Calculated properties

Within DFT-r2SCAN, heavily doped InSb (F-43m) with 6.25% substitution of Sb by O ([O] = 9.0×10²⁰ cm⁻³) (periodically repeated neutral dopants, r2SCAN+rVV10 lattice constants of the pristine host, site symmetry -43m) (remark: not checked against measurements) is found to have a mean radius R1 of the first coordination shell of O of 2.342 Å, a displacement of the O atom from its ideal lattice site of 0.00 Å and an average first-shell distance around the replaced atom in the undoped lattice of 2.824 Å.